Calculated properties

Task: estimate the DFT (r2SCAN) result for ordered Hf0.8Zr0.2N (space group Immm) (+1.5% (001) biaxial strain).
Answer: d_max from Hf to its first coordination shell 2.298 angstrom and lattice strain Δd/d0 of the (001) planes -1.076 %

Q: What does DFT (r2SCAN) give for TiHfCN (space group Pm) (+1.6% uniaxial strain along [001])?
A: The d_max from Hf to its first coordination shell is 2.300 angstrom and the mean transverse normal strain is -0.296 %.

Q: What does DFT (r2SCAN) give for Hf1 O8 Ti2 Zr1 (space group C222) (uniaxial strain ∥ [010]: -1.5%)?
A: The d_max from Hf to its first coordination shell is 2.133 angstrom and the mean transverse normal strain is 0.458 %.

Task: estimate the DFT (PBEsol) result for Hf1 N2 Ta1 (space group Amm2).
Answer: d_max from Hf to its first coordination shell 2.253 angstrom

Task: estimate the DFT (PBE) result for Hf1 O8 Ti2 V1 (space group Cm) (-1.5% (001) biaxial strain).
Answer: d_max from Hf to its first coordination shell 2.385 angstrom and lattice strain Δd/d0 of the (001) planes 1.306 %

Task: estimate the DFT (PBE) result for ordered Hf0.5Zr0.5O2 (space group P2_1) (+0.8% (100) biaxial strain).
Answer: d_max from Hf to its first coordination shell 2.291 angstrom and lattice strain Δd/d0 of the (100) planes -0.586 %

Task: estimate the DFT-LDA result for Hf1 O9 Pb3 Ti2 (space group Cmmm) (at p = 2 GPa).
Answer: d_max from Hf to its first coordination shell 2.045 angstrom and relative volume variation -1.019 %

Task: estimate the DFT (PBEsol) result for Al2 Ca1 Hf1 O6 (space group Imm2).
Answer: d_max from Hf to its first coordination shell 2.110 angstrom

Task: estimate the DFT (r2SCAN) result for Hf1 Ir2 Si4 Ti1 (space group Pm) (uniaxial strain ∥ [010]: -2%).
Answer: d_max from Hf to its first coordination shell 2.988 angstrom and mean transverse normal strain 0.648 %

Task: estimate the DFT-LDA result for ordered Hf0.5Ti0.5Si (space group Pmc2_1) (+1.5% (001) biaxial strain).
Answer: d_max from Hf to its first coordination shell 2.882 angstrom and lattice strain Δd/d0 of the (001) planes -1.256 %

Task: estimate the DFT (PBEsol) result for Hf1 N5 Nb2 Zr2 (space group Cm) (uniaxial strain ∥ [010]: -1.5%).
Answer: d_max from Hf to its first coordination shell 2.292 angstrom and mean transverse normal strain 0.413 %

Q: What does DFT (r2SCAN) give for ordered Hf0.375Ti0.625Si (space group Pmm2) (at p = 20 GPa)?
A: The d_max from Hf to its first coordination shell is 2.765 angstrom and the relative volume variation is -13.19 %.

Task: estimate the DFT (PBE) result for Hf2 O8 Ti1 Zr1 (space group Cmm2) (uniaxial strain ∥ [100]: -3%).
Answer: d_max from Hf to its first coordination shell 2.136 angstrom and mean transverse normal strain 0.511 %

Q: What does DFT (PBE) give for Ge2 Hf1 Si2 Ti1 (space group F222) (+1.2% (001) biaxial strain)?
A: The d_max from Hf to its first coordination shell is 2.931 angstrom and the lattice strain Δd/d0 of the (001) planes is -0.533 %.

Task: estimate the DFT (PBE) result for Ba3 Hf1 O9 Ti2 (space group Cmmm).
Answer: d_max from Hf to its first coordination shell 2.106 angstrom

Q: What does DFT-LDA give for Hf4 O7 S1 (space group P1) (uniaxial strain ∥ [010]: -1%)?
A: The d_max from Hf to its first coordination shell is 2.414 angstrom and the mean transverse normal strain is 0.335 %.

Q: What does DFT (PBE) give for Hf1 O6 Si2 (space group C222)?
A: The d_max from Hf to its first coordination shell is 1.954 angstrom.

Q: What does DFT (PBE) give for Hf1 N3 Nb1 Zr1 (space group Imm2)?
A: The d_max from Hf to its first coordination shell is 2.249 angstrom.

Q: What does DFT (PBEsol) give for HfTaMoSi6 (space group P2) (+1.2% biaxial strain in the (100) plane)?
A: The d_max from Hf to its first coordination shell is 2.848 angstrom and the lattice strain Δd/d0 of the (100) planes is -0.501 %.

Task: estimate the DFT (PBE) result for Hf1 O2 (space group Pbca) (+1.6% (001) biaxial strain).
Answer: d_max from Hf to its first coordination shell 2.245 angstrom and lattice strain Δd/d0 of the (001) planes -1.068 %

Task: estimate the DFT (PBE) result for Hf2 Si3 Ti2 V1 (space group Pm) (+0.75% (010) biaxial strain).
Answer: d_max from Hf to its first coordination shell 2.927 angstrom and lattice strain Δd/d0 of the (010) planes -0.798 %

Task: estimate the DFT (PBE) result for Hf1 Ir2 Ni1 Si4 (space group Pm) (-0.8% (010) biaxial strain).
Answer: d_max from Hf to its first coordination shell 3.213 angstrom and lattice strain Δd/d0 of the (010) planes 0.810 %

Task: estimate the DFT (PBE) result for Ge1 Hf1 N4 Pb2 (space group Cm) (uniaxial strain ∥ [100]: +3%).
Answer: d_max from Hf to its first coordination shell 2.076 angstrom and mean transverse normal strain -0.675 %

Q: What does DFT (r2SCAN) give for Hf1 Si4 Ta2 Zr1 (space group Pmm2)?
A: The d_max from Hf to its first coordination shell is 3.040 angstrom.